Simulation summary

[EAM (force field)] Mo4Cu (P-1, no. 2): largest normal-mode wavenumber at the simulation cell's Brillouin-zone center = 274.6 cm-1
[PBEsol] TlZnInI2Br4 (C2, no. 5): mean atomic volume = 34.1 Å^3/atom